Calculated properties

With DFT-PBE, we obtain for a slab model of the (110) surface of LiRuGa2 (approx. thickness 11 Å, Ge instead of the outermost Ga) a density of states within about 0.2 eV of the Fermi level of 0.549 states/eV per atom.
With DFT-PBE, we obtain for a (001) slab of In2Ga (I4/mmm) (12.6 Å thick film) a density of states within about 0.2 eV of the Fermi level of 0.399 states/eV per atom.
Calculations on Br substituting for Se (next to 1 Pt and 2 Sn) in SnPtS2Se2 (Pm) (1 in 8) with PBE+D3(BJ) (remark: doubtful) yield a substitution energy of -0.19 eV.
Calculations on CoNiSi4 (P4/nmm) with DFT-r2SCAN yield a density of states within about 0.4 eV of the Fermi level of 0.180 states/eV per atom.
With DFT-r2SCAN, we obtain for the neutral H interstitial (H_i) in digallium pentatelluride (I4/m) (28 atoms per supercell) a largest shift of a host atom of 0.347 Å.
Calculations on the (110) surface of WSiO4 (I41md) (6.5 Å film) with DFT-PBEsol yield a surface energy of 1.18 J/m2.
With PET-OMAD-S (machine-learned potential), we obtain for the (10-10) surface of HfRhGa (P-62m) (6.3 Å film) a surface energy of 2.02 J/m2.
Calculations on a (11-20) slab of ordered Al0.5Ga0.5N (P3m1) (7.9 Å thick film) with DFT-PBE (remark: doubtful: it includes the strain energy of another functional's geometry) yield a surface energy of 2.01 J/m2.
With DFT-PBE, we obtain for a (100) slab of MgTaNbO6 (P4_2nm) (9.5 Å thick film) an ionization potential of 7.93 eV.
With DFT-r2SCAN, we obtain for a slab model of the (001) surface of MgHg2 (film thickness ~14 Å, plane indexed on the ordered lattice, Cd replacing the outermost Hg atoms) a work function of 3.98 eV.
With DFT (LDA), we obtain for a neutral vanadium vacancy defect (Va_V) in AlPb2VO6 (Amm2) (40 atoms per supercell) a mean outward shift of the defect site's first shell of neighbours of 0.281 Å and a largest shift of a host atom of 0.783 Å.
Calculations on a (001) slab of AuNiSn (I4/mmm) (18.8 Å thick film) with DFT (LDA) yield a density of states within about 0.2 eV of the Fermi level of 0.715 states/eV per atom.
Calculations on a 2D sheet of WSSe (Cm) (2L) with DFT-PBE (remark: doubtful) yield an electron affinity of 3.90 eV.
With DFT-PBEsol, we obtain for a sheet of BiSb3Te6 a formation energy of -0.11 eV/atom.
With DFT (LDA), we obtain for a neutral Te vacancy defect (VTe) (3-fold site) in AuBiTe4 (P2/m) (24-atom cell, μi = μi(pure element)) (remark: doubtful: it includes the strain energy of another functional's geometry) a formation energy of 1.09 eV.
With DFT (LDA), we obtain for Cl substituting for P in In2TeP (R-3m) (1 in 7) a density of states within about 0.4 eV of the Fermi level of 0.258 states/eV per atom.